Compound  Functional  Remark  Work of separation [J m⁻²]
the Σ9 (552)/(-1-12)[1-10] asymmetric tilt grain boundary in CsCl-type RhAl  PBEsol  not checked against measurements  3.12